the N_O defect in amorphous InGaZnO4 with a low mass density of 5.53 g cm⁻³ (fourfold O site in the pristine host, with Ga at 1.90 Å, Zn at 2.02 and 2.12 Å, and In at 2.11 Å) was studied in DD-PBE0 (remark: a learned potential made the glass; not checked against measurements, and a related check on crystals missed; one site in one model), where its E_CBM - E(+/-) equals 1.37 eV and its E(+/-) - E_VBM equals 2.41 eV.